First-principles data

* HfTiWGe6 (P2): MS0 density of states within about 0.4 eV of the Fermi level 0.312 states/eV per atom
* BaTiO3 (Pm), neutral O vacancy (next to 2 Ti), 30-atom cell: WC (remark: doubtful: the moment doesn't fit the electron count, so bands are partly filled on this k-mesh) net spin moment of the cell 1.471 μB, largest spin moment on one atom 0.355 μB
* Cu3VSe4 (P-43m), Zn substituting for Cu, 1 in 12: LDA (remark: doubtful) net spin moment of the cell 0.000 μB, largest spin moment on one atom 0.000 μB
* Ir2PdGa3 (P4/mmm), (1 0 1) slab, 11.2 Å film: HSE06 theoretical band gap 0.00 eV
* Sc2InAlN4 (P4mm), (1 1 0) slab, 8.9 Å film: PBEsol theoretical smallest direct gap 1.180 eV
* Hf2ZrTiN4 (P3m1): PBEsol+DMFT largest lasting moment of a d shell in the paramagnet 0.055 μB, largest instantaneous moment of a d shell 1.398 μB
* CrRu5Al4 (P4/mmm), (1 1 0) slab, 8.4 Å film: r2SCAN net moment 0.22 μB per atom
* La3Cu2Sn2 (Immm): LDA net moment 0.00 μB per atom